Calculated properties

When WHf2ReSe8 (tungsten hafnium rhenium selenide) (#25) is calculated with PBE+D3(BJ), the volume is 21.4 Å³ per atom. We ran LDA on a free-standing 2D crystal of WSeTe (#6) (layer number N = 1) and found that its electron affinity is 3.88 eV. When B substituting for Si (site 2 of 11) in Ge3Si11 (Cm) (1 in 22) is calculated with PBEsol, the lattice constant a is 27.32 Å, the lattice constant b is 3.829 Å, the lattice constant c is 5.424 Å, the mean distance from the doped site to its 4 nearest neighbours is 2.062 Å and the change in volume per atom is -3.347 %. We ran PBEsol on intermetallic Ca6AuMg (#12) and found that its density of states within about 0.2 eV of the Fermi level is 1.109 states/eV per atom. When a Pt substitutional on Cr in CrFeO3 (chromium iron oxide) (#148) (1 of 8 replaced) is calculated with PBEsol, the computed gap between filled and empty levels is 0.000 eV. When SnGeSeTe (R3m) is calculated with PBEsol, the volume is 26.4 Å³ per atom. We ran PET-OMat-S (machine-learned potential) on a free-standing 2D crystal of PbBrI (#156) (layer number N = 1) (remark: doubtful: it includes the strain energy of another functional's geometry) and found that its formation energy is -0.94 eV per atom. We ran LDA on a free-standing 2D crystal of ordered In0.5Ga0.5Se (#160) (layer number N = 1) (remark: doubtful) and found that its ionization energy is 6.07 eV.